beta-cristobalite SiO2 (I-42d): calculated and measured properties

Lattice constant a
- measured: 5.07 Å (β-cristobalite)
- calculated, PBE: 5.042 Å
- calculated, HSE06: 5.031 Å
- calculated, r²SCAN: 4.962 Å
- calculated, PBEsol: 5.002 Å

Lattice constant c
- measured: 7.17 Å (β-cristobalite)
- calculated, HSE06: 7.332 Å
- calculated, PBE: 7.383 Å
- calculated, PBEsol: 7.352 Å
- calculated, r²SCAN: 7.325 Å